[HSE06] (10-11)-oriented rhombohedral YScO3 surface (space group R-3), film 9.1 angstroms in thickness: electron affinity = 1.23 eV
[r2SCAN] In5GaAs2Sb4 (space group P1), Ge substituting for As, 1 in 6: lattice constant a = 6.335 Å, lattice constant b = 7.771 Å, lattice constant c = 8.914 Å, mean distance from the doped site to its 4 nearest neighbours = 2.589 Å, change in volume per atom = -0.225 %
[HSE06] tetragonal SnGe (space group P-4m2), Sb atom occupying a Sn lattice site (Sb_Sn) (site 1 of 2), 1 in every 16 substituted: density of states within about 0.4 eV of the Fermi level = 0.134 states/eV per atom
[LDA] trigonal InGaF6 (space group P-31c), neutral missing In atom (v_In), supercell of 48 atoms: net spin moment of the cell = 3 μB, largest spin moment on one atom = 0.479 μB